First-principles data

When the (001) face of α-Sr2VO4 (space group I4/mmm) (19.2 Å thick layer) is calculated with revPBE, the surface energy is 0.61 J/m². We ran DFT (PBEsol) on Cd4Te3S (space group P-43m) and found that its highest zone-centre vibration of the computed cell is 240.6 cm⁻¹.